Computed values

the reaction Ti(N(CH3)2)2Cl2* + H* → Ti(N(CH3)2)Cl2* + HN(CH3)2* on Si-terminated C54-TiSi2(111) was studied in r2SCAN+rVV10//rev-vdW-DF2 (remark: the same calculation in rev-vdW-DF2 missed its lab check), where its activation energy relative to the separately adsorbed reactants equals 1.37 eV.